r²SCAN run on cubic WBe₂ (Fd3̄m) finished: formation energy from the elements = -0.32 eV/atom
r²SCAN run on tetragonal LaTaN₂Se (P4mm) finished: formation energy from the elements = -1.60 eV/atom
GGA-PBE run on cubic TiNi₂Be (Fm3̄m) finished: formation energy from the elements = -0.40 eV/atom
r²SCAN run on monoclinic Ca₂CdUO₆ (P2₁/c) finished: formation energy from the elements = -2.97 eV/atom
r2SCAN+rVV10 run on tetragonal Hg₂NbCl₇ (I4̄m2) finished: formation energy from the elements = -1.19 eV/atom
r2SCAN+rVV10 run on tetragonal Li₃Pt₂Bi₂ (I4̄2d) finished: formation energy from the elements = -0.53 eV/atom
r2SCAN+rVV10 run on monoclinic Cs₃SiS₃ (C2/m) finished: formation energy from the elements = -1.37 eV/atom
r2SCAN+rVV10 run on rhombohedral Pb₄HgTe₅ (R3̄m) finished: formation energy from the elements = -0.38 eV/atom